DFT results

DFT (r2SCAN) run on YMg4Au5 (space group P4/mmm) finished: Fermi-level density of states = 0.36 per eV per atom